Calculations on BaScAu (P4/nmm) with AM05 yield a theoretical band gap of 0.00 eV.
With DFT-HSE06, we obtain for the (110) surface of VRh3Ga2 (P4/mmm) (8.0 Å film) a theoretical band gap of 0.00 eV.
Calculations on Cu₄In₅Sn₃ (I4̄2m) with HSE12s yield a theoretical band gap of 0.00 eV.
With DFT-r2SCAN, we obtain for CdGa₂SiAs₄ (I4̄2m) a theoretical band gap of 0.79 eV.
With DFT (LDA), we obtain for BaMgAuAg (R3m) a theoretical band gap of 0.00 eV.
Calculations on Cu₃NiV₄O₁₄ (P1) with HSEsol yield a theoretical band gap of 2.94 eV.
Calculations on the (101̄0) surface of Ru₅Ir (P6̄2m) (thickness t = 16.2 Å) with r2SCAN+SOC yield a theoretical band gap of 0.00 eV.
Calculations on the (100) surface of Ba₃Sr₂Pd (Immm) (thickness t = 8.7 Å) with DFT-HSE06 yield a theoretical band gap of 0.00 eV.
With DFT-HSE06, we obtain for the (100) surface of ordered MgSn₀.₅Si₀.₅As₂ (I4̄) (thickness t = 9.0 Å) a theoretical band gap of 1.51 eV.
With DFT-PBEsol, we obtain for the (001) surface of vanadium tetraphosphide (C2/m) (thickness t = 9.8 Å) a theoretical band gap of 0.00 eV.
With HISS+SOC, we obtain for the (112̄0) surface of SrMgPdAg (R3m) (thickness t = 11.5 Å) a theoretical band gap of 0.00 eV.
With DFT-r2SCAN, we obtain for Sr₃AsBi (Pmmn) a theoretical band gap of 1.12 eV.